| compound | symmetry | case | theory | remark | result |
|---|---|---|---|---|---|
| cubic Al$_3$Sc (scandium trialuminide) | Pm$\bar{3}$m | L1_2 structure, at 2 GPa hydrostatic tension, uniaxial tension along [111], other stresses relaxed, stress and strain measured from the hydrostatically stretched state | r2SCAN meta-GGA | - | distance between the Al-Al neighbours that the load stretches most (at 0% tensile strain) 2.908 Å; distance between the Al-Al neighbours that the load stretches most (at 1% tensile strain) 2.926 Å; distance between the Al-Al neighbours that the load stretches most (at 2.5% tensile strain) 2.954 Å; distance between the Al-Al neighbours that the load stretches most (at 5% tensile strain) 3.000 Å; distance between the Al-Al neighbours that the load stretches most (at 7.5% tensile strain) 3.047 Å; distance between the Al-Al neighbours that the load stretches most (at 10% tensile strain) 3.096 Å |
| tetragonal CuAl$_2$ (copper dialuminide) | I4/mcm | C16 structure, (110)[001] shear, all other stress components relaxed | r2SCAN meta-GGA | past the first instability in r2SCAN | distance between the Al-Al neighbours that the load stretches most (at 24.5% shear strain) 3.107 Å |